Simulation summary

Compound; Space group; System; Functional; Remark; Result
clinopyroxene SrMnGe2O6; -; at T = 300 K; r2SCAN+U; -; "median free path (heat carriers) 32 nm; median speed (heat carriers) 2.9 km/s; median lifetime (heat carriers) 11 ps"
BiTiSbO6; No. 149; -; r2SCAN; -; "largest longitudinal e 0.37 C/m²; largest longitudinal d 4.5 pC/N; largest shear d 13.6 pC/N; size of hydrostatic d 0.0 pC/N; largest longitudinal g 12.6 mV m/N; largest thickness coupling k2 0.1 %"
PbBi2S4; Pnma; -; r2SCAN+rVV10; -; "rms displacement at 298 K (Pb, a) 0.141 Å; rms displacement at 298 K (Pb, b) 0.134 Å; rms displacement at 298 K (Pb, c) 0.140 Å; rms displacement at 298 K (Bi, a) 0.124 Å; rms displacement at 298 K (Bi, b) 0.103 Å; rms displacement at 298 K (Bi, c) 0.134 Å"
rock-salt ScN; Fm-3m; holes; HSE06 + spin-orbit coupling; -; "Seebeck coefficient at 300 K (doping 1e+18 per cm³) 484 μV/K; Seebeck coefficient at 300 K (doping 1e+19 per cm³) 290 μV/K; Seebeck coefficient at 300 K (doping 1e+20 per cm³) 123 μV/K; Seebeck coefficient at 300 K (doping 1e+21 per cm³) 31 μV/K"
Sm2ThS5; No. 62; at T = 600 K; r2SCAN; -; "median free path (heat carriers) 17 nm; median speed (heat carriers) 2.3 km/s; median lifetime (heat carriers) 6.5 ps"
BiSbTe3; No. 10; electrons in the conduction band; r2SCAN + spin-orbit coupling; The undoped crystal's own electrons and holes change the coefficient by 10 μV/K or more up to 10¹⁹ per cm³ at 300 K, up to 10¹⁹ at 600 K and up to 10²⁰ at 900 K, and the second set's often at heavier doping and lower temperature too. Those values, of which some even have their sign reversed, hang on the gap, and on giving electrons and holes the same relaxation time. r2SCAN usually makes a gap too narrow. HSE06 gives these bands a gap of 0.12 eV; highest power factor over relaxation time (with a coefficient of at least 100 microvolt per K, 600 K) 9.8 ×10¹⁰ W/(m K² s)
mawsonite Cu6Fe2SnS8; -; -; r2SCAN; without LO-TO splitting; top optical phonon 374 cm⁻¹
CsCr5Se8; No. 12; at T = 300 K; r2SCAN; -; "cubic forces at classical thermal displacements percent of harmonic 17; four phonon percent of heat carrying phonons scattering 9; tunnelling percent of conductivity 4"